Computed values

Task: estimate the r²SCAN result for ordered Ge$_{0.25}$Si$_{0.75}$ (P$\bar{4}$m2) (remark: signs depend on the cell's orientation).
Answer: Pockels coefficient (r13) -0.02 pm/V and Pockels coefficient (r51) -0.01 pm/V

Q: What does r²SCAN give for Be$_2$(BO$_3$)F (R$\bar{3}$c) (at a temperature of 300 K)?
A: The lattice thermal conductivity within one 100 nm grain (a) is 12 W/(m K), the lattice thermal conductivity within one 100 nm grain (b) is 12 W/(m K) and the lattice thermal conductivity within one 100 nm grain (c) is 11 W/(m K).

Q: What does r2SCAN+U+rVV10 give for Cs$_2$NiI$_4$ (P4/mmm)?
A: The calculated least direct gap is 1.39 eV and the calculated band gap with spin-orbit coupling is 1.33 eV.

Task: estimate the r2SCAN+U result for SrCoOsO6 (P312).
Answer: field gradient Vzz (Os) -22.6 ×10²¹ V/m², field gradient's asymmetry (Os) 0.08, quadrupole coupling size (Os) 471 MHz and highest NQR line (Os) 236 MHz

Q: What does HSE06 + spin-orbit coupling give for AlSb0.6875As0.3125/AlSb0.5P0.5, strained to AlSb0.5P0.5 (001) (remark: the electron barrier from the first layer into the second and hole barrier from the first layer into the second missed their lab checks)?
A: The electron barrier from the first layer into the second is -0.093 eV.

Task: estimate the r²SCAN result for Na3LiP2O7 (C2221) (remark: signs depend on the cell's orientation).
Answer: Pockels coefficient (r52) -0.17 pm/V

Q: What does r2SCAN + spin-orbit coupling give for TiVCrFe (P4mm)?
A: The orbital moments (spins along c, Ti) is -0.011 μB, the orbital moments (spins along c, Cr) is -0.007 μB, the orbital moments (spins along c, Fe) is 0.041 μB and the orbital moments (spins along a, Ti) is -0.012 μB.

Task: estimate the r2SCAN + spin-orbit coupling result for WMnCo (Imma).
Answer: orbital moments (spins along b, Mn) 0.016 μB

Q: What does r2SCAN + spin-orbit coupling give for Ni$_4$IrCu$_4$ (I4/mmm)?
A: The orbital moments (spins along c, Ir) is 0.210 μB, the orbital moments (spins along a, Ni) is 0.032 μB and the orbital moments (spins along a, Ir) is 0.142 μB.

Q: What does HSE06 + spin-orbit coupling give for Bi2Te3-type In2Te3 (R-3m)?
A: The undoped Seebeck coefficient with scattering by density of states (300 K) is 10 μV/K, the undoped Seebeck coefficient with scattering by density of states (600 K) is 4 μV/K and the undoped Seebeck coefficient with scattering by density of states (900 K) is -9 μV/K.

Q: What does HSE06 + spin-orbit coupling give for Ba2ZnBiSb (Cmc21)?
A: The undoped Seebeck coefficient (a, 900 K) is -5 μV/K.

Task: estimate the r2SCAN+U result for monoclinic perovskite lanthanum vanadite.
Answer: log moment slope with log volume 0.32

Task: estimate the r2SCAN + spin-orbit coupling result for bismuth indate (BiInO$_3$) (Pcca).
Answer: undoped Seebeck coefficient (900 K) -769 μV/K

Task: estimate the r2SCAN + spin-orbit coupling result for Pd6PtAu (C2/m).
Answer: magnetic anisotropy constant 3.56 MJ/m³, magnetic anisotropy energy 0.39 meV per magnetic atom, magnetic anisotropy field 35 T, magnetic hardness parameter 8.35 and bound on the energy product 13 kJ/m³

Q: What does r2SCAN+U shifted to the HSE06 gap give for CuNiFeF$_6$ (P4$_2$nm)?
A: The efficiency of an ideal solar cell 0.5 μm thick by direct absorption is 18.7 %.

Task: estimate the r2SCAN + spin-orbit coupling result for Mo$_3$Cr$_{13}$ (Amm2).
Answer: magnetic anisotropy constant 0.032 MJ/m³ and magnetic anisotropy energy 0.0033 meV per magnetic atom

Task: estimate the r2SCAN+rVV10 result for the 197Au Mössbauer spectrum of FrAuPuSe$_3$ (Cmcm).
Answer: quadrupole splitting (Au) -1.23 mm/s, field gradient Vzz (Au) -11.5 ×10²¹ V/m² and field gradient's asymmetry (Au) 0.12

Q: What does r2SCAN with HSE06 band edges give for a niobium atom occupying a tungsten lattice site in scandium tungstate (Sc$_2$W$_3$O$_{12}$) (Pbcn) (position 8d, fractional coordinates 0.14, 0.4, 0.38, growth limit with the lowest E$_{form}$ for this defect)?
A: The formation energy with Fermi level in mid gap is 1.47 eV.

Q: What does HSE06 give for Cu on Ge's site in diamond-cubic Ge (Fd-3m) (remark: further charges may be stable)?
A: The transition level above valence band (0/-1) is 0.01 eV, the transition level below conduction band (0/-1) is 0.75 eV, the transition level above valence band (-1/-2) is 0.50 eV and the transition level below conduction band (-1/-2) is 0.27 eV.
As measured, Ge (Fd-3m) has a defect level above the valence band of 0.04 eV (for Cu, acceptor, first hole), a defect level below the conduction band of 0.26 eV (for Cu, acceptor), a defect level above the valence band of 0.3 eV (for Cu, acceptor, second ionization level) and a defect level below the conduction band of 0.26 eV (for Cu, substitutional acceptor, 2-/3-, Hall vs temperature).

Q: What does r²SCAN give for the 197Au Mössbauer spectrum of Zr$_8$Pd$_3$Au (P4/mmm)?
A: The quadrupole splitting (Au) is -2.27 mm/s, the field gradient Vzz (Au) is -21.4 ×10²¹ V/m² and the field gradient's asymmetry (Au) is 0.00.

Task: estimate the HSE06 + spin-orbit coupling result for holes in Na$_2$(NH$_3$)$_2$B$_{12}$H$_{12}$ (P$\bar{3}$m1) (remark: The holes are so heavy that they may hop rather than move in bands, which the calculation assumes).
Answer: Seebeck coefficient at 900 K (doping 1e+18 per cm³) 911 μV/K, Seebeck coefficient at 900 K (doping 1e+19 per cm³) 713 μV/K, Seebeck coefficient at 900 K (doping 1e+20 per cm³) 515 μV/K and Seebeck coefficient at 900 K (doping 1e+21 per cm³) 317 μV/K

Q: What does GGA-PBEsol give for B2 GdCd?
A: The current weighted mean free path at 300 K is 5.4 nm and the currents spin polarisation towards the majority is -38 %.

Task: estimate the r²SCAN result for YAuAl3 (I4mm).
Answer: field gradient Vzz (Au) -4.10 ×10²¹ V/m², field gradient's asymmetry (Au) 0.00, quadrupole coupling size (Au) 54.2 MHz and highest NQR line (Au) 27.1 MHz

Task: estimate the r2SCAN with HSE06 band edges result for interstitial Zn in smithsonite (ZnCO3) (R-3c) (in the growth that favours it most) (remark: further charges may be stable).
Answer: formation energy with Fermi level at valence band top (charge +1) 1.30 eV